Simulation summary

According to DFT (LDA), Hg4SeTeS2 [Pmm2] has a mixing energy relative to Hg₄SeTe₃ and Hg₄SeS₃ in the Pmm2 structure of 15.12 meV per atom.